At the r2SCAN meta-GGA level, an In atom (neighbours O at 2.11, 2.14, 2.16, 2.21, 2.28 and 2.44 Å; nearest metal Ga at 3.15 Å; 3.12 Å from the defect) at interstitial H (charge +1; as a hydroxyl; nearest metals Zn at 2.2 Å, In at 2.4 Å, In at 2.6 Å, Ga at 2.6 Å and In at 2.9 Å) in amorphous phase of In-Ga-Zn-O with 3:1:1 cation stoichiometry (remark: not checked against measurements; a learned potential made the glass; without the cell's charged background, about 0.2 eV higher per unit of positive charge; with the core hole its sign may differ) shows an In 1s binding energy shift in the initial-state approximation, relative to the In mean in the pristine film of 0.24 eV and an initial-state chemical shift of the In 1s XPS binding energy from the same atom's defect-free value of 0.46 eV.
According to ωB97X-D3(BJ), the transition state of the gas-phase ligand exchange NbI5 + BCl3 → NbClI4 + BCl2I (singlet path, step 1 of 2) has an imaginary frequency magnitude of 99 1/cm and a total Hirshfeld charge of the reactant 1 fragment of 0.08 e.
According to r²SCAN + T-matrix and Boltzmann transport, an Ag dopant on an In site in zinc indium gallium oxide ZnInGaO4 (R3m, rhombohedral) (ordered structure, neutral defect, 2 unpaired electrons, directionally averaged) (remark: this method missed its lab check; leaves out scattering by the defect's spin or reorientation; the change in the bonds probably reaches beyond the atoms calculated; the real, disordered material conducts heat much less well) has a 300 K lattice thermal conductivity at a defect density of 1E17 cm-3 of 24.0 W/m·K, a lattice thermal conductivity (LTC) with 1 × 10^18 defects/cm^3 at T = 300 K of 24.0 W/m·K, a κ_ph (T = 300 K, n_def = 1 × 10¹⁹ cm⁻³) of 23.8 W/m·K, a lattice thermal conductivity at 300 K for a defect concentration of 1 × 10²⁰ cm⁻³ of 22.8 W/m·K and a κ_L at 300 K with 1 × 10²¹ defects/cm³ of 17.9 W/m·K.
At the rev-vdW-DF2 with spin-orbit coupling level, a bilayer of GaSe-type Ga2SSe (S-Ga-Ga-Se from the bottom) on ZrS2 in AbC BccB stacking (registry given bottom first, anions in caps, strained to a shared lattice constant a) (remark: not checked against measurements) shows an energy of the top of the valence band measured from the vacuum level on the upper side, at 0.14 of the distance from Γ to K of -5.969 eV, a share of the VBM partial charge density in layer 1 from the bottom of 13 %, a share of the VBM partial charge density in layer 2 from the bottom of 87 %, a conduction band minimum at M relative to the top vacuum level of -5.188 eV, a layer-resolved CBM weight (layer 1, numbered bottom to top) of 99 % and a layer-resolved CBM weight (layer 2, numbered bottom to top) of 1 %.
According to r²SCAN+rVV10, the band of the O-H stretch of OH bonded to Si (the lower in wavenumber of 2 such; one mode per cell) at the reacting site after the step Zn-O-H* + HfCl4 → Zn-O-HfCl3* + HCl (earlier: ZnMe2 binds at O-H and loses Me as CH4, then H2O replaces the grafted group's Me with OH, releasing CH4) on hydroxylated (101) face of α-cristobalite SiO2 with 4.9 OH nm⁻² present as single silanols (A_cell = 1.6 nm²) (remark: such values missed their lab check in r2SCAN+rVV10; the product may have lower forms) has a harmonic frequency of 3764 1/cm, an anharmonic frequency (Morse estimate) of 3577 1/cm and a harmonic frequency ω of the deuterated analog (D for H) of 2740 1/cm.
According to LAK on r²SCAN geometries, an O atom (bonded to 1 In, 1 Ga and 1 Zn; 2.91 Å from the defect) at an O vacancy holding one H (charge -1; as H on metal; the missing O was bonded to 1 In, 1 Ga and 1 Zn; nearest metals Ga at 1.7 Å, In at 2.2 Å, Zn at 2.4 Å, Zn at 3.1 Å and Zn at 3.2 Å) in amorphous phase of In-Ga-Zn-O with 1:1:2 cation stoichiometry (remark: such values missed their lab check; a learned potential made the glass; it may ionize in a larger cell; metals trap two of the electrons, and in HSE06 such forms are almost never as stable as charge +1) has an oxygen-17 quadrupolar coupling C_Q of 5.12 MHz.
At the PBEsol + Kubo-Greenwood level, amorphous-phase Ru65Mo35 (melt-quenched, static structure) (remark: the same calculation in r2SCAN missed its lab check on glasses; a learned potential made the glass) shows a residual electrical resistivity of 97.8 μΩ·cm.
At the RPBE on rescaled r²SCAN geometries level, a free-standing 0.45 nm thick (100) film of HfN (Fm-3m) (2 atomic layers) (remark: this method missed its lab check on elements' work functions) shows a WF of 2.64 eV.
According to r²SCAN+rVV10//rev-vdW-DF2, the SiH2I2 adsorbate on the NiSi(111) slab with mixed Ni–Si termination and a pre-existing adlayer of 1.7 CH2CHCH2 units per nm² (lateral cell area: 1.16 nm²) (remark: the same calculation in rev-vdW-DF2 missed its lab check on clean surfaces; an adsorbed state may be short-lived; it may split as it lands; it binds differently on the clean surface) has an adsorption energy penalty vs. the clean surface (positive = weaker binding) of 0.06 eV.
At the rev-vdW-DF2 level, an ordered monolayer of the phosphonic acid C12H27O3P (R-PO(OH)2 → RPO3H* + ½ H2, R = dodecyl) on bare ZrN(100) (4.77 molecules per nm², 1 per cell) (remark: not checked against measurements) shows a grafting energy per molecule from the vapour onto the ungrafted surface (favourable when negative) of -4.77 eV, a ΔE_rxn per unit area (vs uncoated surface + gas, negative if exothermic) of -22.8 eV/nm² and a φ (uncoated substrate) of 2.73 eV.
At the rev-vdW-DF2 level, CH* decomposition to C* and H* over carbon-covered Rh(211) (5.6 C adatoms per nm²) (lateral cell area: 1.07 nm²) (remark: this method missed its lab check on clean surfaces' barriers; the layer rearranges into a lower form than its reference; the layer has a lower arrangement that the search missed; the surface itself rearranges; counts from the reactant's rearranged layer) shows a forward activation barrier from the adsorbed reactant of 1.22 eV and a reverse barrier referenced to the products adsorbed separately of 0.85 eV.
At the RPBE-D3//r²SCAN+rVV10 level, MeOH adsorbed on AlN(10-10), with one OH on each top Al and one H on each top N (associative (non-dissociative) adsorption at 1.08 nm⁻²) (remark: not checked against measurements; the surface is metastable, as it has a lower form) shows a ΔE_ads (negative means binding) of -0.56 eV.